Calculations on TaNb2Ru5 (Pbam) with PBEsol yield a bulk modulus of 270 GPa.
With MACE-MPA-0 (machine-learned potential), we obtain for Ti2Ni2CuAl5 (P4/mbm) (remark: without LO-TO splitting) a highest zone-center phonon of 409 cm-1.
With r2SCAN, we obtain for Ta2Nb4MoW5 (Cm) a mean distance from Mo to its 8 nearest neighbours of 2.786 Å and a mean distance from W to its 8 nearest neighbours of 2.794 Å.
Calculations on Ge on the Ga site (site 4 of 4) in Ga4Al2PSb5 (P3m1) (1 in every 12 substituted) with LDA (remark: doubtful: it includes the strain energy of another functional's geometry) yield a substitution energy of 1.0 eV.
With LDA, we obtain for A15 Nb3Al (Pm-3n) a density of states within about 0.4 eV of the Fermi level of 1.261 states/eV per atom.
Calculations on RuTlF6 (R-3m) with SevenNet-0 (machine-learned potential) yield a bulk modulus of 18 GPa.
Calculations on La4O (Pm-3m) with mBEEF yield a density of states within about 0.4 eV of the Fermi level of 1.095 states/eV per atom.
With r2SCAN, we obtain for the (100) surface of CoCu8 (I4/mmm) (11.3 Å thick film) a work function of 4.4 eV.
Calculations on In on the W site (6-fold site) in a sheet of WSTe (1 in every 12 substituted) with MACE-MPA-0 (machine-learned potential) yield a substitution energy of 1.4 eV.
With PET-OMat-S (machine-learned potential), we obtain for a neutral W-on-Ti antisite in TiTaW2 (P4mm) (32-atom cell, from the pure elements) a formation energy of -0.5 eV.
Calculations on Zr on the Nb site (site 2 of 3) in Nb5Cr (Cmmm) (x_Zr = 5%) with PBEsol yield a density of states within about 0.4 eV of the Fermi level of 1.252 states/eV per atom.
Calculations on Ni3GeSi2 (P2_1/m) with r2SCAN yield a lattice constant a of 5.702 Å, a lattice constant b of 3.155 Å, a lattice constant c of 7.945 Å, a density of 7.088 g/cm³, a mean distance to the nearest neighbour of 2.337 Å and a β of the conventional cell of 91.74 °.